Computed values

Calculations on Sn2GaCuBa (I4mm, tetragonal) with r²SCAN yield an ab-plane electron-phonon resistivity at room temperature of 13.73 μΩ cm, a phonon-limited resistivity along the c axis at room temperature of 35.40 μΩ cm, a dimensionless electron–phonon coupling λel-ph of 0.393 and an electron mean free path λ (300 K) of 10.11 nm.
With SevenNet-0 (machine-learned potential), we obtain for GaCo4Fe3 (P4/mmm, tetragonal) (remark: without LO-TO splitting) a top zone-centre optical mode of 247 cm^-1.
With r²SCAN, we obtain for InZnAgTa (P4mm, tetragonal) (using the ZrAgZnIn cell parameters) a calculated bandgap of 0.00 eV.
Calculations on Fe7Co2 (P-31m, trigonal) with HSEsol yield a DOS within ~0.2 eV of EF of 0.888 states/eV per atom.
With r²SCAN0, we obtain for ZnCd4S3Se2 (Imm2, orthorhombic) a calculated Eg (direct) of 2.670 eV.
Calculations on In2PtAg (P4/mmm) with HSE (remark: doubtful) yield a Fermi-surface average of vF of 10.60 10⁵ m/s.
Calculations on NiInLa2B2N2 (P-4m2, tetragonal) with SCAN yield an average volume per atom of 14.5 Å³ per atom.
Calculations on SrCsH2F (P4/mmm, tetragonal) with LDA yield an average volume per atom of 20.7 Å³ per atom.
With r²SCAN, we obtain for Al2Ga2As3Sb (Amm2, orthorhombic) a calculated Eg (direct) of 0.503 eV.
With r²SCAN50, we obtain for LaCN2Cl (P21/m) a calculated bandgap of 7.48 eV.
With r²SCAN, we obtain for Cs2AgPbF6 (Fm-3m) a heat of formation of -2.40 eV/atom.
With WC, we obtain for AlCd2LiSe4 (I-4, tetragonal) (remark: doubtful: it includes the strain energy of another functional's geometry) a heat of formation of -0.81 eV/atom.
With GGA-PBEsol, we obtain for CuNiY2C (P4/mmm, tetragonal) a heat of formation of -0.32 eV/atom.
Calculations on Cu3Nb (I4/mmm, tetragonal) with r²SCAN yield an average volume per atom of 13.1 Å³ per atom.
Calculations on VWSiN (Pmm2, orthorhombic) with PET-MAD-S 1.6 (machine-learned potential) yield a G_VRH of 141.6 GPa, a Young's modulus (Voigt–Reuss–Hill average) of 354.7 GPa, a polycrystalline Poisson's ratio ν (Hill average) of 0.252, a polycrystalline longitudinal sound velocity of 6.722 km/s, a polycrystalline transverse sound velocity of 3.869 km/s and an elastic Debye temperature θD of 556.5 K.
Calculations on CdSiF6 (Fm-3m) (at 16 GPa) with r²SCAN yield a lattice parameter a of 7.472 angstrom, a volumetric mass density of 4.051 g cm⁻³, an avg. NN distance rNN of 1.703 angstrom and a ⟨dNN⟩ (Si site, 6-fold coordination) of 1.648 angstrom.